Calculated properties

- Ti5AuN4 in P6_3/mmc, No. 194: r2SCAN magnetic moment 0.00 μB/atom
- Ge6SiO8 in F-43m, No. 216: r2SCAN+rVV10 bulk modulus 46 GPa
- Cd3Ag2 in C2/m, No. 12: r2SCAN magnetic moment 0.00 μB/atom
- Y4Cu3Bi8 in P-4m2: r2SCAN+rVV10 magnetic moment 0.00 μB/atom